formula	case	theory	remark	result
p(2×2) asymmetric-dimer reconstruction of clean Ge(100)	N atom (bonded to N and C, and to Ge of the surface) of intact adsorbed benzotriazole, θ = 0.78 nm⁻²	PBEsol ΔSCF on r²SCAN+rVV10 geometries	its lab check passed, but had no case like this; less sure, as electrons probably drifted into a level that the hole pulls down	N 1s BE (vs. E_vac of the adsorbate-free surface, one-point calibration to experiment) 405.71 eV
bare AlN(10-10)	surface N atom (bonded to 3 Al, and to W of the adsorbate; 0.1 Å above the adsorbate-free surface's top heavy atom; one of 2 alike) beside reacted W(NtBu)2(NMe2)2 (split into C10H24N3W (on Al and N) and C2H6N (on Al)), coverage 0.59 per nm²	HSE06 ΔSCF on r²SCAN+rVV10 geometries	its lab check passed, but had no case like this; other products may be lower	N 1s BE (vs. E_vac of the adsorbate-free surface, one-point calibration to experiment) 401.34 eV; ΔBE(N 1s) vs. the substrate peak 0.22 eV
GaN(10-10), with one NH2 on each top Ga and one H on each top N	surface N atom (bonded to 3 H and Ga; donating an H bond to Br, donating an H bond to N; 0.1 Å above the adsorbate-free surface's top heavy atom) beside reacted HBr (split into Br (with no bond to the surface) and H (on N)), coverage 1.01 per nm²	r²SCAN ΔSCF on r²SCAN+rVV10 geometries	its lab check passed, but had no case like this; other products may be lower	N 1s BE (vs. E_vac of the adsorbate-free surface, one-point calibration to experiment) 404.12 eV; ΔBE(N 1s) vs. the substrate peak 3.04 eV; initial-state contribution to the substrate-referenced nitrogen 1s binding-energy shift 1.40 eV; relaxation contribution to the N 1s chemical shift with respect to the substrate peak 1.64 eV
bare Al(111) surface	N atom (bonded to O and N) of intact adsorbed N2O, θ = 0.91 nm⁻²	RPBE ΔSCF on r²SCAN+rVV10 geometries	its lab check passed, but had no case like this; at best metastable, as a reacted form is lower	N 1s binding energy (referenced to the Fermi level, calibrated to one measured line) 398.74 eV
surface-hydroxylated (0001) α-Al2O3 (areal density of bridging OH = 15.3 nm⁻²)	N atom (in C9H24N3Zr; bonded to 2 C and Zr; accepting an H bond from O; one of 3 alike) of the adsorbed product of the step O-H* + Zr(NEtMe)4 → O-Zr(NEtMe)3* + HNEtMe, θ = 0.73 nm⁻²	r²SCAN ΔSCF on r²SCAN+rVV10 geometries	its lab check passed, but had no case like this; the product may have lower forms	N 1s BE (vs. E_vac of the adsorbate-free surface, one-point calibration to experiment) 401.25 eV
bare GaAs(110)	N atom (bonded to 2 C and Sn; one of 2 alike) of intact adsorbed Sn(NMe2)4, coverage 0.74 per nm²	r²SCAN ΔSCF on r²SCAN+rVV10 geometries	its lab check passed, but had no case like this; partly dissociated, with a bond stretched by over 18%	N 1s BE (vs. E_vac of the adsorbate-free surface, one-point calibration to experiment) 402.54 eV
clean β-Ga2O3(010) surface	N atom (in C4H12N2Si; bonded to 2 C and Si, and to Ga of the surface) of reacted SiH(NMe2)3 (split into C4H12N2Si (on Ga and O), H (on Ga) and C2H6N (on Ga)), θ = 0.73 nm⁻²	HSE06 ΔSCF on r²SCAN+rVV10 geometries	its lab check passed, but had no case like this; the surface is metastable, as it has a lower form; other products may be lower	N 1s BE (vs. E_vac of the adsorbate-free surface, one-point calibration to experiment) 405.67 eV
sandwich of non-crystalline SiO2 between TaN(001) slabs (oxygen content raised by 4.0 atoms per nm²)	N atom (bonded to 6 Ta at 2.19 to 2.32 Å; 3.2 Å from the defect's centre; 2.2 Å into the electrode from the electrode's outer plane) at an N vacancy (4.4 Å into the electrode from the electrode's outer plane) in a stack	r²SCAN ΔSCF	atoms' shifts narrowly missed their lab check; one small model of the interface	N 1s BE (vs. EF, calibrated to one measured line) 397.93 eV; N 1s XPS peak shift on the binding-energy scale, measured from the mean position inside the defect-free electrode -0.11 eV
bare Ti(0001)	N atom (in H3N2; bonded to H and N, and to 3 Ti of the surface) of the adsorbed product of the step N2H4 → NHNH2* + H* (N2H4 dissociates at a bond to H), coverage 0.84 per nm²	PBEsol ΔSCF on r²SCAN+rVV10 geometries	its lab check passed, but had no case like this; the product may have lower forms	N 1s binding energy (referenced to the Fermi level, calibrated to one measured line) 399.30 eV
hydroxylated anatase TiO2(001), with 4.7 terminal OH per nm²	N atom (in C6H16N2Ti; bonded to 2 C and Ti; one of 2 alike) of the adsorbed product of the step O-H* + O-Ti(NEtMe)3* → (O)2Ti(NEtMe)2* + HNEtMe (earlier: Ti(NEtMe)4 binds at O-H and loses NEtMe as HNEtMe), coverage 0.78 per nm²	PBEsol ΔSCF on r²SCAN+rVV10 geometries	its lab check passed, but had no case like this; the real surface's full reconstruction is left out; the product may have lower forms	N 1s BE (vs. E_vac of the adsorbate-free surface, one-point calibration to experiment) 403.24 eV
surface-hydroxylated m-HfO2(-111) (2.3 OH_t and 2.3 OH_br per nm²)	N atom (in C16H40N4Ta; bonded to H, 2 C and Ta; donating an H bond to O) of reacted Ta(NtBu)(NEt2)3 (turned into C16H40N4Ta (with H from the slab, on O)), θ = 0.57 nm⁻²	PBEsol ΔSCF on r²SCAN+rVV10 geometries	its lab check passed, but had no case like this; other products may be lower	N 1s BE (vs. E_vac of the adsorbate-free surface, one-point calibration to experiment) 404.47 eV
Ru(0001) with 1 ML of H in fcc sites	N atom (bonded to 2 H and C, and to Ru of the surface) of intact adsorbed MeNH2, θ = 0.99 nm⁻²	r²SCAN ΔSCF on r²SCAN+rVV10 geometries	its lab check passed, but had no case like this	N 1s binding energy (referenced to the Fermi level, calibrated to one measured line) 399.61 eV